DFT results

formula	case	functional	cleavage energy [J/m²]
1T-hafnium disulfide	2D slab, thickness of 5 layers	PET-OMAD-S+D3(BJ) (machine-learned potential)	0.70